Computed values

formula & method & remark & electronic dielectric constant & static dielectric constant \\
\hline
a-Ge–Te–Se (26 at.% Ge, 31 at.% Te and 43 at.% Se) & r2SCAN+rVV10 & a learned potential made the glass & 8.80 & 12.9 \\